Calculated properties

Compound & Symmetry & System & Theory & Result \\
\hline
Ag$_{3}$NO$_{3}$Se & R3c, no. 161 & Sb on the Ag site, 1 in 12 & GGA-PBEsol & substitution energy 0.5 eV \\
Zn$_{2}$IrY$_{3}$Mg$_{3}$(10$\bar{1}$0) surface & P$\bar{6}$2m, no. 189 & 18.5 Å film & PET-MAD-S 1.6 (machine-learned potential) & surface energy 1.2 J/m2 \\